{"compound": "orthorhombic Y₂CoPt intermetallic", "space_group": "Amm2", "method": "DFT (r2SCAN)", "calculated band gap [eV]": 0.0}
{"compound": "CrFe3Rh4", "space_group": "P4/mmm", "method": "DFT (r2SCAN)", "calculated band gap [eV]": 0.0}
{"compound": "monoclinic potassium lithium molybdenum chloride KLiMoCl₆", "space_group": "Cc", "method": "r²SCAN+U+rVV10", "calculated band gap [eV]": 1.3}
{"compound": "orthorhombic manganese tantalum telluride MnTaTe₂", "space_group": "Cmce", "method": "hybrid DFT (HSE06)", "calculated band gap [eV]": 0.0}
{"compound": "FrCuBr3", "space_group": "I4/mmm", "method": "hybrid DFT (HSE06)", "calculated band gap [eV]": 0.5}
{"compound": "tetragonal FeIn(AsO₄)₂", "space_group": "I-4m2", "method": "r²SCAN+U", "calculated band gap [eV]": 2.7}
{"compound": "cubic cobalt gold selenide Co₂AuSe₄", "space_group": "Fd-3m", "method": "hybrid DFT (HSE06)", "calculated band gap [eV]": 0.0}
{"compound": "rhombohedral thallium neodymium neptunium sulfide Tl₃Nd₃NpS₈", "space_group": "R-3m", "method": "hybrid DFT (HSE06)", "remark": "4f levels left out", "calculated band gap [eV]": 1.8}
{"compound": "rhombohedral Ca₃Pb(CO₃)₄", "space_group": "R32", "method": "hybrid DFT (HSE06)", "calculated band gap [eV]": 5.8}
{"compound": "PaOBr3", "space_group": "C2/m", "method": "hybrid DFT (HSE06)", "calculated band gap [eV]": 3.1}
{"compound": "monoclinic Ca₂MgRh₂In₃ intermetallic", "space_group": "Cm", "method": "DFT (r2SCAN)", "calculated band gap [eV]": 0.0}
{"compound": "triclinic rubidium silver chloride RbAg₅Cl₈", "space_group": "P-1", "method": "hybrid DFT (HSE06)", "calculated band gap [eV]": 0.5}
{"compound": "orthorhombic CsMoO₂(PO₄)", "space_group": "Fddd", "method": "hybrid DFT (HSE06)", "calculated band gap [eV]": 4.3}
{"compound": "AgPtTeO6", "space_group": "C2/c", "method": "DFT (r2SCAN)", "calculated band gap [eV]": 0.1}
{"compound": "monoclinic sodium calcium iridium oxide Na₂Ca₂IrO₆", "space_group": "C2/m", "method": "hybrid DFT (HSE06)", "calculated band gap [eV]": 2.4}
{"compound": "orthorhombic lithium niobium chloride LiNb₆Cl₁₉", "space_group": "Pmma", "method": "hybrid DFT (HSE06)", "calculated band gap [eV]": 1.7}
{"compound": "orthorhombic V₁₂FeSn₃ intermetallic", "space_group": "Pmmm", "method": "DFT (r2SCAN)", "calculated band gap [eV]": 0.0}
{"compound": "tetragonal InSn₂ intermetallic", "space_group": "I4/mmm", "method": "DFT (r2SCAN)", "calculated band gap [eV]": 0.0}
{"compound": "monoclinic Co₃Fe(PO₄)₄", "space_group": "Pm", "method": "hybrid DFT (HSE06)", "calculated band gap [eV]": 2.8}
{"compound": "orthorhombic Fe₃OF₅", "space_group": "Pmn2₁", "method": "hybrid DFT (HSE06)", "calculated band gap [eV]": 1.2}
{"compound": "orthorhombic rubidium potassium silver bromide RbK₂AgBr₄", "space_group": "Cmcm", "method": "r²SCAN+rVV10", "calculated band gap [eV]": 3.4}
{"compound": "hexagonal Sc₂Pd intermetallic", "space_group": "P-62m", "method": "DFT (r2SCAN)", "calculated band gap [eV]": 0.0}
{"compound": "trigonal potassium lithium ruthenium chloride KLiRuCl₆", "space_group": "P-31c", "method": "hybrid DFT (HSE06)", "calculated band gap [eV]": 1.8}
{"compound": "orthorhombic TaRhAu intermetallic", "space_group": "Imm2", "method": "DFT (r2SCAN)", "calculated band gap [eV]": 0.0}
{"compound": "monoclinic Fe₂PoCl₈", "space_group": "C2/m", "method": "hybrid DFT (HSE06)", "calculated band gap [eV]": 2.4}
{"compound": "monoclinic Cs₂H₄TeO₆", "space_group": "C2/c", "method": "hybrid DFT (HSE06)", "calculated band gap [eV]": 4.8}
{"compound": "orthorhombic strontium actinium hydride SrAc₂H₈", "space_group": "Immm", "method": "DFT (r2SCAN)", "calculated band gap [eV]": 2.0}
{"compound": "monoclinic sodium manganese uranium sulfide Na₃Mn₂US₆", "space_group": "C2/m", "method": "DFT (r2SCAN)", "calculated band gap [eV]": 1.2}
{"compound": "triclinic zinc nickel oxide ZnNi₉O₁₀", "space_group": "P-1", "method": "hybrid DFT (HSE06)", "calculated band gap [eV]": 4.2}
{"compound": "monoclinic Bi₃S₄Cl", "space_group": "C2/m", "method": "hybrid DFT (HSE06)", "calculated band gap [eV]": 1.1}
{"compound": "AcGaTiO5", "space_group": "C2/c", "method": "hybrid DFT (HSE06)", "calculated band gap [eV]": 4.5}
{"compound": "Ba2Eu2ZnPtO8", "space_group": "Pnma", "method": "hybrid DFT (HSE06)", "calculated band gap [eV]": 2.8}